Calculated properties

We ran rev-vdW-DF2//r2SCAN+rVV10 on the reaction Ge-H* + Ta(NMe2)5 → Ge-NMe2* + TaH(NMe2)4 (ligand's swap with surface hydrogen) on H-saturated Ge(100)-(2×1) dimer surface, one H per dimer atom (1.28 nm² cell) (remark: not checked against measurements) and found that its adsorption energy of the reactant before it reacts (negative values mean binding) is -0.73 eV, its reaction energy ΔE, separated reactants → separated products is 0.45 eV, its product-complex energy relative to the separated reactants (products adsorbed, not yet desorbed) is -0.18 eV and its ΔE_des of the gaseous product is 0.63 eV.
We ran RPBE//r2SCAN+rVV10 on the ligand transfer O* + WOF4 → O-WOF3* + F*, which hands F to a top Mg atom (originally bonded to 5 O) on bare MgO(100) surface (1.41 nm² cell) (remark: not checked against measurements) and found that its ΔE_ads before reaction (negative if bound) is -1.28 eV and its reaction energy relative to the separated reactants is 0.53 eV.
When the etch step (*N)(*O)2Si(OH) + H2O(g) → (*O)2Si(OH)2 + *NH (H2O breaking the Si-N back bond) on non-crystalline Si2N2O with functional groups at areal densities of 1.7 nm⁻² (NH2), 3.4 nm⁻² (OH) and 3.4 nm⁻² (NH) (at the Si that starts bonded to O at 1.62, O at 1.63, O at 1.63 and N at 1.71 Å, whose 1.71 Å bond breaks, 1.18 nm² cell) is calculated with rev-vdW-DF2//r2SCAN+rVV10 (remark: not checked against measurements; one patch of a glass that a learned potential made; one site of one small amorphous model; the surface is metastable, as it has a lower form), the ΔE_ads prior to reaction (< 0 when bound) is -0.94 eV and the reaction energy from separated reactants to product at the most favorable site found is -0.27 eV.
When the reaction O-H* + Si2Cl6 → O-Si(SiCl3)Cl2* + HCl (first ligand exchange; SiCl3 = trichlorosilyl) on α-quartz SiO2(10-10) with 7.6 vicinal silanols per nm² (1.31 nm² cell) is calculated with rev-vdW-DF2//r2SCAN+rVV10 (remark: not checked against measurements), the ΔE_ads of the pre-reaction complex (negative when bound) is -0.49 eV, the overall reaction energy ΔE (isolated reactants → isolated products) is -0.18 eV, the energy of reaction ΔE_r at the most favourable site studied (reactants and products both separated) is -0.23 eV, the reaction energy ΔE from non-interacting reactants to adsorbed products, desorption not included is -0.25 eV and the energy required to desorb the gaseous product is 0.07 eV.
We ran RPBE//r2SCAN+rVV10 on the reaction N-H* + TiCp(NMe2)3 → N-Ti(C5H5)(NMe2)2* + HNMe2 (first ligand exchange) on β-Si3N4(0001) terminated with 6.0 NH2 and 6.0 NH groups per nm² (1.50 nm² cell) (remark: not checked against measurements) and found that its ΔE_ads of the pre-reaction complex (negative when bound) is 0.56 eV, its overall reaction energy ΔE (isolated reactants → isolated products) is 1.23 eV, its energy of reaction ΔE_r at the most favourable site studied (reactants and products both separated) is 0.97 eV and its reaction energy ΔE from non-interacting reactants to adsorbed products, desorption not included is 2.99 eV.
When the reaction InMe3 → InMe2* + Me* (dissociative adsorption) on bare GaAs(110) surface (1.35 nm² cell) is calculated with ωB97M-V//r2SCAN+rVV10 (remark: not checked against measurements), the adsorption energy of the reactant before it reacts (negative values mean binding) is -1.10 eV and the reaction energy from separated reactants to product is -1.85 eV.
When the ligand transfer F* + SiF3Cl → Cl* + SiF4, which hands Cl to a top Li atom (originally bonded to 5 F) on LiF(100) slab (1.18 nm² cell) is calculated with RPBE//r2SCAN+rVV10 (remark: not checked against measurements), the ΔE_ads before reaction (negative if bound) is 0.48 eV, the overall reaction energy, separated reactants to separated products is -0.02 eV, the final-state energy before desorption, relative to the separated reactants is 0.25 eV and the energy change on desorption of the gaseous product is -0.27 eV.
When the reaction O-InMe(dmp)* + H2O → O-In(OH)(dmp)* + CH4 (co-reactant's ligand exchange; following O-H* + InMe2(dmp) → O-InMe(dmp)* + CH4; the grafted In is bonded to two OH of the surface; dmp = 3-dimethylaminopropyl) on hydroxylated β-Ga2O3(010), with 5.8 terminal OH and 5.8 bridging OH per nm² (1.37 nm² cell) is calculated with ωB97M-V//r2SCAN+rVV10 (remark: not checked against measurements), the adsorption energy of the reactant before it reacts (negative values mean binding) is -0.84 eV, the reaction energy ΔE, separated reactants → separated products is -0.64 eV, the energy of reaction from isolated reactants to isolated products, at the best site identified is -1.78 eV, the product-complex energy relative to the separated reactants (products adsorbed, not yet desorbed) is -0.87 eV and the ΔE_des of the gaseous product is 0.23 eV.
We ran HSE06-D3(BJ)//r2SCAN+rVV10 on the etch step (*Si)(*SiH)2Si(OCH3) + HF(g) → (*Si)(*SiH)SiF(OCH3) + *SiH2 (HF breaking the Si-Si chain bond) on hydrogen-terminated silicon (110) with one Si-H bond per top-layer atom (1.25 nm² cell) (remark: not checked against measurements) and found that its ΔE_ads prior to reaction (< 0 when bound) is -0.32 eV and its product energy relative to the separated reactants is -0.11 eV.
When the ligand transfer F* + GaCl3 → Cl* + GaFCl2, which hands Cl to a top Hf atom (originally bonded to 5 F and 1 O) on amorphous HfO2 (6.7 F nm⁻²) (1.19 nm² cell) is calculated with rev-vdW-DF2//r2SCAN+rVV10 (remark: not checked against measurements; one patch of a glass that a learned potential made; the surface is metastable, as it has a lower form), the ΔE_ads before reaction (negative if bound) is -1.23 eV, the overall reaction energy, separated reactants to separated products is 0.60 eV, the final-state energy before desorption, relative to the separated reactants is -0.74 eV and the energy change on desorption of the gaseous product is 1.34 eV.
When the etch step *Ga + *AsH2 + HF(g) → *Ga-F + AsH3(g) (HF turning AsH2 into AsH3, with its F going to Ga; once the site has reacted with 2 HF) on bare (110) surface of In0.5Ga0.5As (1.46 nm² cell) is calculated with r2SCAN+rVV10 (remark: not checked against measurements; the alloy is an ordered stand-in), the ΔE_ads prior to reaction (< 0 when bound) is -0.55 eV, the overall reaction energy (isolated reactants to isolated products) is 0.68 eV and the adsorbed product complex energy with respect to the isolated reactants is -0.21 eV.
We ran rev-vdW-DF2//r2SCAN+rVV10 on the reaction Si-H* + SiH3(NiPr2) → Si-SiH3* + HNiPr2 (ligand exchange on a hydrogen-ended surface) on 4H-SiC(0001) with every top-layer Si capped by one H (0.98 nm² cell) (remark: not checked against measurements; on the hexagonally stacked one of this polytype's two terraces) and found that its ΔE_ads of the pre-reaction complex (negative when bound) is -0.44 eV, its overall reaction energy ΔE (isolated reactants → isolated products) is 0.26 eV, its reaction energy ΔE from non-interacting reactants to adsorbed products, desorption not included is -0.08 eV and its energy required to desorb the gaseous product is 0.33 eV.